* α-cristobalite SiO2(101) with 4.9 single silanols per nm², reaction Si-O-H* + LaCp3 → Si-O-La(C5H5)2* + CpH (next cycle's ligand exchange; following O-H* + SiCl4 → O-SiCl3* + HCl and then O-SiCl3* + H2O → O-SiCl2(OH)* + HCl and then O-SiCl2(OH)* + H2O → O-SiCl(OH)2* + HCl and then O-SiCl(OH)2* + H2O → O-Si(OH)3* + HCl; the grafted Si is bonded to one O of the surface), 1.63 nm² cell: HSE06-D3(BJ)//r2SCAN+rVV10 (remark: r2SCAN+rVV10 missed its lab check on barriers) activation barrier (from the adsorbed state) 0.72 eV, transition-state energy (relative to the separated reactants) -0.76 eV, reverse barrier (from the adsorbed products) 0.43 eV